First-principles data

Task: estimate the HSEsol result for CsLiZnTe$_2$ (space group I-4m2).
Answer: formation energy per atom -1.02 eV per atom

Task: estimate the r2SCAN+rVV10 result for KMn$_2$SbSe (space group I4mm).
Answer: maximum altermagnetic spin splitting 0.62 eV, mean altermagnetic spin-splitting energy ⟨ΔE⟩ 0.267 eV and altermagnetic (AM) stabilisation energy ΔE = min(E$_{non}$-AM) − min(E$_{AM}$) 3.3 meV per magnetic atom

Q: What does GGA-PBE give for Ca2TaN3 (space group Cmc21)?
A: The mass per unit volume is 5.09 g/cm³ and the cohesive energy is 5.89 eV per atom.

Q: What does r²SCAN give for LaRh$_3$Ge$_2$ (space group P6/mmm)?
A: The formation energy per atom is -0.89 eV per atom.

Q: What does GGA-PBE give for BaI$_8$ (space group P2/m)?
A: The cell volume per atom is 191.1 A^3/atom.

Task: estimate the r2SCAN+U result for orthorhombic dysprosium manganite (remark: 4f moments left out).
Answer: net spin moment 0.80 μ_B/atom

Task: estimate the r²SCAN result for Lu$_7$Ru$_2$Te$_2$ (space group Imm2).
Answer: modulus of rigidity (G) 35 GPa and E-modulus 92 GPa

Q: What does the Hubbard-I limit (on PBEsol, with multiplets scaled as the lanthanides' are) give for NpSe (space group Fm-3m)?
A: The valency of the f-element ion within the Hubbard-I approximation is 3 and the energy cost of promoting an electron from the occupied bands into the f states within Hubbard-I is 2.5 eV.